DFT results

At the DFT-r2SCAN level, trigonal ordered Ge<sub>0.5</sub>Si<sub>0.5</sub> in P-3m1, No. 164 shows a formation energy of 0.0 eV/atom.